Calculated properties

crystal & case & method & kinetic energy of Si2HCl3 along the surface normal at t = 75.73 fs [eV] & kinetic energy of Si2HCl3 along the surface normal at t = 87.21 fs [eV] & kinetic energy of Si2HCl3 along the surface normal at t = 101.1 fs [eV] \\
\hline
initially bare Si(100), with buckled dimers (p(2×2)), then modified (added HCl: 6.8 per nm²) & recoil ejection of Si2HCl3 from the surface, kick along the outward normal to the group Si2HCl3 as a whole, which has 2 Si-Si bonds to the surface and whose Si lies 3.16 Å below the highest atom, 1.18 nm² cell at 0 K, one trajectory after a recoil of 23.22 eV & r2SCAN molecular dynamics & 15.60 & 15.53 & 12.41 \\